Compound, Case, Method, Remark, Result
reaction Al(acac)(CH3)* → Al(acac)* + CH3* on Ru(0001), acac: acetylacetonate, rev-vdW-DF2, this method missed its lab check, transition-state energy relative to the adsorbed reactant 0.86 eV
CH2NH2(ads) → CHNH2(ads) + H(ads) on NiAl(110) with mixed Al/Ni termination, -, RPBE//rev-vdW-DF2, -, transition-state energy relative to the adsorbed reactant 0.83 eV
the reaction SiH2CH3* → SiHCH3* + H* on Si-terminated C49-TiSi2(021) (axes a < c < b), -, r2SCAN+rVV10//rev-vdW-DF2, the same calculation in rev-vdW-DF2 missed its lab check, transition-state energy relative to the adsorbed reactant 0.41 eV
"MoSi2(10-11) surface reaction SiBr3I* → SiBr3* + I* (hexagonal crystal structure, Si-terminated slab)", -, RPBE//rev-vdW-DF2, "the surface itself rearranges; the reactant is unbound in this method, so this means little", transition-state energy relative to the adsorbed reactant 0.47 eV
scission of surface-bound CHC(C)O into surface-bound CCO and CH on Mo(110), -, RPBE//rev-vdW-DF2, -, transition-state energy relative to the adsorbed reactant 0.49 eV
the reaction CH2NCH2* → CH2N* + CH2* on N/Ti-terminated TiN(100), -, rev-vdW-DF2, this method missed its lab check, transition-state energy relative to the adsorbed reactant 1.87 eV
the reaction AlCl* → Al* + Cl* on Cu(111), -, r2SCAN+rVV10//rev-vdW-DF2, the same calculation in rev-vdW-DF2 missed its lab check, transition-state energy relative to the adsorbed reactant 0.98 eV; transition-state energy referenced to the vapor-phase reactant -1.66 eV
the reaction Ta(NH)Br5* → TaBr5* + NH* on N-terminated ε-TaN(10-11), -, RPBE//rev-vdW-DF2, "only an estimate, as no saddle converged; a reactant or product has no intact minimum; further bonds break past the saddle", transition-state energy relative to the adsorbed reactant 0.53 eV
elementary step CH3CHCH* + * → CH3CCH* + H* on Al3Ta(110) with Al termination, -, r2SCAN+rVV10//rev-vdW-DF2, the same calculation in rev-vdW-DF2 missed its lab check, transition-state energy relative to the adsorbed reactant 1.12 eV
the reaction Al(hfac)(CH3)2* → Al(hfac)(CH3)* + CH3* on Al-terminated θ-CuAl2(001), hfac: hexafluoroacetylacetonate, RPBE//rev-vdW-DF2, "the barrier may be too low, as DFT didn't follow the whole path", transition-state energy relative to the adsorbed reactant 0.66 eV; transition-state energy referenced to the vapor-phase reactant 0.05 eV
CH3CH2CH2CH(ads) → CH3CH2CH2C(ads) + H(ads) on Al3Sc(111) with mixed Al/Sc termination, -, rev-vdW-DF2, this method missed its lab check, transition-state energy relative to the adsorbed reactant 1.23 eV
the reaction SiHI3* → SiHI2* + I* on Si-terminated TaSi2(10-12), -, RPBE//rev-vdW-DF2, "the reactant is unbound in this method, so this means little", transition-state energy relative to the adsorbed reactant 0.25 eV
the reaction Ir(Cp)* → Ir(cyclo[CCHCHCHCH])* + H* on Ir(211), -, r2SCAN+rVV10//rev-vdW-DF2, the same calculation in rev-vdW-DF2 missed its lab check, transition-state energy relative to the adsorbed reactant 0.63 eV
SiHCl3* dissociation to SiHCl2* + Cl* at the (111) surface of nickel, -, RPBE//rev-vdW-DF2, "it probably has a faster way to split; the saddle is mainly another motion than the bond's breaking; the reactant is unbound in this method, so this means little", transition-state energy relative to the adsorbed reactant 0.80 eV
the reaction Ti(cyclo[CCHCHCHCH])* → Ti* + cyclo[CCHCHCHCH]* on Si-terminated TiSi(210) (axes b < c < a), -, rev-vdW-DF2, this method missed its lab check, transition-state energy relative to the adsorbed reactant 1.66 eV
AlCl2(ads) → AlCl(ads) + Cl(ads) on CoAl(110) with mixed Al/Co termination, -, rev-vdW-DF2, this method missed its lab check, transition-state energy relative to the adsorbed reactant 0.19 eV
the reaction CH3CHCH3* → CH3CCH3* + H* on Si-terminated NiSi2(111), -, RPBE//rev-vdW-DF2, -, transition-state energy relative to the adsorbed reactant 1.97 eV
reaction Ni(dmap)* → Ni(CH3N(CH2)CH2CH(CH3)O)* + H* on Ni-terminated δ-Ni2Si(100) (axes b < a < c), dmap: 1-dimethylamino-2-propoxide, rev-vdW-DF2, "this method missed its lab check; the barrier may be too low, as DFT didn't follow the whole path", transition-state energy relative to the adsorbed reactant 1.14 eV
*Al(N(CH3)2)3Cl → *Al(N(CH3)2)2Cl + *N(CH3)2 on IrAl(110) (Al/Ir termination), -, optB88-vdW//rev-vdW-DF2, the same calculation in rev-vdW-DF2 missed its lab check; DFT didn't follow the whole path, transition-state energy relative to the adsorbed reactant 0.54 eV
the reaction SiC* → C* + Si* on Si-terminated CoSi2(111), -, r2SCAN+rVV10//rev-vdW-DF2, the same calculation in rev-vdW-DF2 missed its lab check, transition-state energy relative to the adsorbed reactant 1.15 eV
CH3C(O)CHC(CH2)O* dissociation to CH2C(O)CHC(CH2)O* + H* at the (111) surface of rhodium, -, rev-vdW-DF2, this method missed its lab check, transition-state energy relative to the adsorbed reactant 0.26 eV
SiH3F* ⟶ SiH3* + F* at the Si-terminated (011) facet of PtSi (lattice constants b < a < c), -, RPBE//rev-vdW-DF2, "the reactant is unbound in this method, so this means little", transition-state energy relative to the adsorbed reactant 0.79 eV
CH2N* dissociation to HCN* + H* at the (0001) surface of cobalt, -, r2SCAN+rVV10//rev-vdW-DF2, the same calculation in rev-vdW-DF2 missed its lab check, transition-state energy relative to the adsorbed reactant 0.88 eV
cyclo[CH(SiH2)CHCHCHCH]* → cyclo[CH(SiH)CHCHCHCH]* + H* on Si-terminated IrSi(011) (b < a < c), -, rev-vdW-DF2, this method missed its lab check, transition-state energy relative to the adsorbed reactant 0.22 eV
the reaction CCN* → CN* + C* on Al-terminated γ-TiAl(110), -, RPBE//rev-vdW-DF2, -, transition-state energy relative to the adsorbed reactant 1.17 eV
the reaction SiCl2N(C(CH3)(NCH3))(CH3)* → Me-amd* + SiCl2* on Ni/Si-terminated NiSi(111), "Me-amd: N,N'-dimethylacetamidinate", rev-vdW-DF2, this method missed its lab check, transition-state energy relative to the adsorbed reactant 0.63 eV
dissociation of adsorbed CH3NC into adsorbed CH2NC and adsorbed H on the Ru/Si-terminated (110) surface of CsCl-type RuSi, -, optB88-vdW//rev-vdW-DF2, the same calculation in rev-vdW-DF2 missed its lab check, transition-state energy relative to the adsorbed reactant 1.42 eV
surface reaction CCCCC_ads → CCCC_ads + C_ads at the Al/Rh-terminated (110) surface of RhAl, -, RPBE//rev-vdW-DF2, -, transition-state energy relative to the adsorbed reactant 2.37 eV
reaction RuCp2* → Ru(cyclo[CCHCHCHCH])(Cp)* + H* on Al-terminated RuAl(100) precovered with 22.3 Ru per nm², cell cross-section 1.61 nm^2, r2SCAN+rVV10//rev-vdW-DF2, "the same calculation in rev-vdW-DF2 missed its lab check on clean surfaces' barriers; may include the slab's own magnetism; it may split as it lands; the barrier may be far too high, as the path may not begin at the reactant's lowest pose; the program warned about an electronic state; the search may have missed a lower arrangement of the layer", transition-state energy relative to the adsorbed reactant 1.43 eV
decomposition of the BN adsorbate to B and N adatoms on aluminum-terminated Al3Ti(110), -, RPBE//rev-vdW-DF2, -, transition-state energy relative to the adsorbed reactant 1.33 eV